{"formula": "Au2 K3 O2 Rb3", "sg": "P-4m2, no. 115", "case": "V_K⁰ defect (site 1 of 2), 30-atom cell", "xc": "PBE", "mean radial shift ⟨Δr⟩ of the defect's first neighbours (negative if inward) [Å]": 0.308, "maximum host-atom displacement [Å]": 0.592}
{"formula": "Co1 Fe1", "sg": "Pm-3m, no. 221", "case": "V_Fe⁰ defect, 32-atom cell", "xc": "PBEsol", "net magnetic moment of the simulation cell (spin only) [μ_B]": 67.72, "maximum atom-resolved spin moment [μ_B]": 2.720}